Computed values

In experiments on ZnMn2O4 (hetaerolite, I41/amd), the refractive index is 2.14 (at 589 nm, along c). r2SCAN+U shifted to the HSE06 gap gives ZnMn2O4 (Cm) a refractive index n (λ → ∞) of 2.27, a high-frequency dielectric constant of 5.17, a refractive index at 589 nm of 2.47, a Δn (long-wavelength limit) of 0.119, a double refraction for 589 nm light of 0.190 and a direct absorption edge (α = 1 μm⁻¹) of 2.32 eV. r2SCAN+U shifted to the HSE06 gap predicts that trigonal NaCaCeCl6 (P-31c, no. 163) has a refractive index n (λ → ∞) of 1.60, a high-frequency dielectric constant of 2.55, a refractive index at 589 nm of 1.61, a Δn (long-wavelength limit) of 0.028, a double refraction for 589 nm light of 0.029 and a reciprocal dispersive power of 60. r2SCAN shifted to the HSE06 gap gives monoclinic Y5O4(TeO3)2Br3 (C2/m, no. 12) a refractive index n (λ → ∞) of 2.01, a high-frequency dielectric constant of 4.05, a refractive index at 589 nm of 2.06, a Δn (long-wavelength limit) of 0.086, a double refraction for 589 nm light of 0.096 and a reciprocal dispersive power of 28. r2SCAN+U+rVV10 shifted to the HSE06 gap predicts that trigonal Cs3RbMn2Br8 (P-3m1, no. 164) has a refractive index n (λ → ∞) of 1.67, a high-frequency dielectric constant of 2.80, a refractive index at 589 nm of 1.70, a Δn (long-wavelength limit) of 0.044, a double refraction for 589 nm light of 0.048 and a reciprocal dispersive power of 33. r2SCAN+rVV10 shifted to the HSE06 gap predicts that orthorhombic Pb2Cu3O2(NO3)2(SeO3)2 (Cmc21, no. 36) has a refractive index n (λ → ∞) of 1.90, a high-frequency dielectric constant of 3.61, a refractive index at 589 nm of 1.95, a Δn (long-wavelength limit) of 0.062, a double refraction for 589 nm light of 0.072 and a reciprocal dispersive power of 22. r2SCAN shifted to the HSE06 gap predicts that AuGeAs (C2) has a refractive index n (λ → ∞) of 4.72, a high-frequency dielectric constant of 22.3, a refractive index at 589 nm of 5.12, a Δn (long-wavelength limit) of 1.586, a double refraction for 589 nm light of 1.122 and a direct absorption edge (α = 1 μm⁻¹) of 0.77 eV. r2SCAN+rVV10 shifted to the HSE06 gap gives rhombohedral Li2CaPbBr6 (R3, no. 146) a refractive index n (λ → ∞) of 1.95, a high-frequency dielectric constant of 3.82, a refractive index at 589 nm of 2.02, a Δn (long-wavelength limit) of 0.031, a double refraction for 589 nm light of 0.035 and a reciprocal dispersive power of 22. r2SCAN+U+rVV10 shifted to the HSE06 gap predicts that MgMnCl6 (C2) has a refractive index n (λ → ∞) of 2.11, a high-frequency dielectric constant of 4.44, a refractive index at 589 nm of 2.44, a Δn (long-wavelength limit) of 0.054, a double refraction for 589 nm light of 0.121 and a direct absorption edge (α = 1 μm⁻¹) of 2.32 eV. r2SCAN+U shifted to the HSE06 gap predicts that FeInVF6 (C2) has a refractive index n (λ → ∞) of 1.63, a high-frequency dielectric constant of 2.67, a refractive index at 589 nm of 1.67, a Δn (long-wavelength limit) of 0.038, a double refraction for 589 nm light of 0.052 and a direct absorption edge (α = 1 μm⁻¹) of 2.85 eV. r2SCAN+rVV10 shifted to the HSE06 gap predicts that C30H48O (P1) has a refractive index n (λ → ∞) of 1.64, a high-frequency dielectric constant of 2.70, a refractive index at 589 nm of 1.66, a Δn (long-wavelength limit) of 0.027, a double refraction for 589 nm light of 0.031 and a reciprocal dispersive power of 59. r2SCAN shifted to the HSE06 gap predicts that CaNbF6 (C2/m) has a refractive index n (λ → ∞) of 1.42, a high-frequency dielectric constant of 2.02, a refractive index at 589 nm of 1.47, a Δn (long-wavelength limit) of 0.008, a double refraction for 589 nm light of 0.012 and a direct absorption edge (α = 1 μm⁻¹) of 2.36 eV. r2SCAN shifted to the HSE06 gap predicts that orthorhombic Li2CeSe2S (Cmmm, no. 65) has a refractive index n (λ → ∞) of 2.59, a high-frequency dielectric constant of 6.71, a refractive index at 589 nm of 3.13, a Δn (long-wavelength limit) of 0.163, a double refraction for 589 nm light of 1.140 and a direct absorption edge (α = 1 μm⁻¹) of 1.75 eV. r2SCAN+U shifted to the HSE06 gap predicts that ilmenite-type ZnMnO3 has a refractive index n (λ → ∞) of 2.42, a high-frequency dielectric constant of 5.84, a refractive index at 589 nm of 2.56, a Δn (long-wavelength limit) of 0.091, a double refraction for 589 nm light of 0.107 and a reciprocal dispersive power of 13. r2SCAN shifted to the HSE06 gap predicts that orthorhombic YNbON2 (Pmc21, no. 26) has a refractive index n (λ → ∞) of 2.61, a high-frequency dielectric constant of 6.82, a refractive index at 589 nm of 2.76, a Δn (long-wavelength limit) of 0.150, a double refraction for 589 nm light of 0.183 and a reciprocal dispersive power of 14. r2SCAN+rVV10 shifted to the HSE06 gap gives monoclinic C7H12AlBCl6N2 (P21, no. 4) a refractive index n (λ → ∞) of 1.69, a high-frequency dielectric constant of 2.87, a refractive index at 589 nm of 1.74, a Δn (long-wavelength limit) of 0.076, a double refraction for 589 nm light of 0.096 and a reciprocal dispersive power of 20. r2SCAN shifted to the HSE06 gap gives La2O2(CO3) (Cmcm) a refractive index n (λ → ∞) of 1.86, a high-frequency dielectric constant of 3.46, a refractive index at 589 nm of 1.89, a Δn (long-wavelength limit) of 0.081, a double refraction for 589 nm light of 0.085 and a reciprocal dispersive power of 46.